DFT results

Formula	Space group	System	Method	Remark	Result
Co<sub>3</sub>Al<sub>3</sub>Si	R-3m	neutral missing Si atom (VSi), supercell size: 28 atoms	HSE06	-	density of states within about 0.4 eV of the Fermi level 0.263 states/eV per atom; spin polarisation near the Fermi level 20.74 %; net spin moment of the cell 5.184 μB; largest spin moment on one atom 0.666 μB
LuScMn<sub>4</sub>C<sub>4</sub>	F222	-	SG4	doubtful: the cell and its end members may not have kept one structure	energy of mixing from ScMn2C2 and LuMn2C2 in the Fddd structure 2.417 meV/atom